With PBEsol on HSE06 geometries, we obtain for Cl on O's site in monoclinic ZrO2 [P21/c] (charge 0, spin 1/2, on the O site with 3 Zr at a mean 2.09 Å, about C1 symmetry, nucleus: Zr with 7 O at 2.06 to 2.30 Å, 5.58 Å from the atom with the most spin) (remark: not checked against measurements) an e²qQ/h (⁹¹Zr) of -25.1 MHz.
With DD-PBE0 on HSE06 geometries, we obtain for Cl on C's site in C [Fd-3m] (charge +2, spin 1/2, about C3v symmetry) a sum of C atomic spin populations of 0.81 electrons and a sum of Cl atomic spin populations of 0.19 electrons.